Computed values

Within PET-OMAD-S (machine-learned potential), Cl1 H1 Li2 O1 in #62 (+2.4% biaxial strain in the (001) plane) is found to have an energy relative to the unstrained cell of 1.743 meV/atom and a mean in-plane stress, positive in tension of 0.740 GPa.
F2 Ge1 in #136 was studied in DFT-PBE (remark: doubtful: it includes the strain energy of another functional's geometry), where its energy relative to the Pnma structure equals 119.5 meV/atom.